DFT results

DFT-PBEsol predicts that the (001) Sc₃MgRu₂ surface [P4/mmm, no. 123] has a surface energy of 0.83 J/m².
RPBE predicts that the (112) surface of SrNiIn4 [Cmcm] has an adsorption energy of N by RPBE of 0.56 eV.
DFT-r2SCAN gives Ta2Pd9Ag [P4/mmm] a formation energy of -0.39 eV per atom.
DFT-r2SCAN predicts that HoPt₇ [Fm3̄m, no. 225] has a density of 19.73 g/cm³, an energy above competing phases of 23 meV/atom and a states at Fermi level of 1.09 per eV per atom.